Calculated properties

ωB97X-D3(BJ) run on gas-phase silylation Ru(MeCp)2 + SiH4 → Ru(MeCp)(SiH3) + MeCpH, MeCpH: 1-methylcyclopentadiene (remark: an atom bridges the metal and another atom in the product) finished: interatomic distance R(Ru-Si) of the newly created bond in the first product = 2.23 Å, Mayer bond order of the new Ru-Si bond in the first product = 1.12, partial atomic charge (Hirshfeld) on Ru in product 1 = 0.19 e